diamond (C) ((001) biaxial strain, ε = +3.6%) was studied in GGA-PBEsol, where its average in-plane normal stress (+ tensile, − compressive) equals 37.19 GPa.

Within GGA-PBE, Cd2AsCl (P3m1) is found to have a volume per atom of 31 Å³ per atom.

Within rev-vdW-DF2, B2NAs (P-6m2, #187) is found to have a density of 3.419 g/cc, a nearest-neighbor distance averaged over all atoms of 1.764 angstrom, a unit-cell parameter a of 3.055 angstrom, a length of lattice vector c of 6.644 angstrom and an average nearest-neighbor distance at the 3-coordinate As site of 1.764 angstrom.

Within rev-vdW-DF2, ordered W0.5Mo0.5Te2 (P-6m2, #187) is found to have a B_0 of 40 GPa.

ordered Sn0.5Si0.5O2 (Cmmm, #65) (at p = 4 GPa) was studied in rigid-ion Morse (force field), where its lowest ω_opt(Γ) (< 0 if imaginary) equals -200.3 1/cm.

Within GFN1-xTB (tight binding), ordered In0.5Al0.5P (P3m1, #156) is found to have a volume per atom of 24 Å³ per atom.

Within GGA-PBEsol, δ′-NbN (P63/mmc, #194) ([0001] axis strained uniaxially by +2.4%) is found to have a unit-cell parameter a of 2.943 angstrom, a length of lattice vector c of 5.636 angstrom, a density of 8.399 g/cc, a nearest-neighbor distance averaged over all atoms of 2.207 angstrom, a smallest first-neighbour distance of nitrogen of 2.207 angstrom and a longest N–neighbour distance in the first coordination sphere of 2.207 angstrom. In the lab, unstrained NbN (B1 (NaCl), Fm-3m) shows a density of 8.43 g/cm³. In the lab, unstrained NbN (δ (NbN II), hexagonal, P63/mmc) shows a = 2.968, c = 5.535 Å (X-ray powder diffraction).

Within PBE+U, Ba4Ni3F14 (P-62m) is found to have a unit-cell parameter a of 7.063 angstrom and a length of lattice vector c of 7.623 angstrom.

Within GGA-PBEsol, Si2CGe (I-42d, #122) ((100) biaxial strain, ε = +1.5%) is found to have a lowest ω_opt(Γ) (< 0 if imaginary) of 145.0 1/cm.

Within DFT-LDA, ZrSnS4 (P2/m) (+2% uniaxial strain along [001], other dimensions held) (remark: without LO-TO splitting) is found to have a highest phonon wavenumber at q = 0 (without LO–TO splitting) of 328 1/cm.

GaNaS2 (P-6m2, #187) (in the unit cell of InGaS2) was studied in PBE+D3(BJ), where its N(E) within ~0.2 eV of E_F equals 0.641 states/eV per atom.

Within MACE-MPA-0 (machine-learned potential), ordered Zn0.5Cd0.5Te (I-42d, #122) is found to have a volume per atom of 33 Å³ per atom.

Within CHGNet 0.3.0 (machine-learned potential), a freestanding sheet of GeS (both in-plane lattice constants changed by +0.5%) (remark: without LO-TO splitting) is found to have a highest phonon wavenumber at q = 0 (without LO–TO splitting) of 224 1/cm.

Al12MoCrTi2 (P4/mmm, #123) was studied in PET-OMat-S (machine-learned potential) (remark: without LO-TO splitting), where its highest phonon wavenumber at q = 0 (without LO–TO splitting) equals 368 1/cm.

Ga2BP3 (Imm2, #44) (+3% biaxial (001) strain at constant perpendicular cell length) was studied in RPBE, where its average electron effective mass equals 0.34 m0.

NbScAs2 (P-6m2, #187) (at p = 2.5 GPa) was studied in GGA-PBE, where its theoretical electronic band gap equals 0.0 eV.

A freestanding sheet of SnS was studied in DFT-LDA, where its lowest ω_opt(Γ) (< 0 if imaginary) equals 50.34 1/cm.

Within SevenNet-l3i5+D3(BJ) (machine-learned potential), 1T-SnSe2 (P-3m1, #164) is found to have a Hill-averaged shear modulus G_H of 15.18 GPa, a Young's modulus E in the Hill approximation of 38.94 GPa, a single-crystal elastic constant C11 of 81.51 GPa, a single-crystal elastic constant C12 of 32.58 GPa, a single-crystal elastic constant C13 of 16.79 GPa and a single-crystal elastic constant C33 of 25.65 GPa.

Within GGA-PBEsol, NiCo2Fe (P4/mmm, #123) is found to have a net magnetic moment μ of 1.6 μ_B/atom.

Pb3Cl5Br (Cmc21, #36) (at p = 4.5 GPa) was studied in SCAN (remark: doubtful), where its average electron effective mass equals 0.69 m0.

Within GGA-PBEsol, WTaC2 (C2/m, #12) ((001) biaxial strain, ε = -1.5%) is found to have a longest W–neighbour distance in the first coordination sphere of 2.289 angstrom and a (001) out-of-plane strain of 1.194 %.

Within GGA-PBE, Cd2SnMgO4 (P4mm) (remark: doubtful: the gap is so narrow that the bands may be inverted) is found to have an average electron effective mass of 0.24 m0.

ZrCu2CaS4 (Pc, #7) ((100) biaxial strain, ε = +3.6%) was studied in GGA-PBEsol, where its longest Zr–neighbour distance in the first coordination sphere equals 3.082 angstrom and its (100) out-of-plane strain equals -3.420 %.

Cs2PbSnBr6 (P4/m) was studied in PET-OMat-S+D3(BJ) (machine-learned potential) (remark: without LO-TO splitting), where its highest phonon wavenumber at q = 0 (without LO–TO splitting) equals 151 1/cm.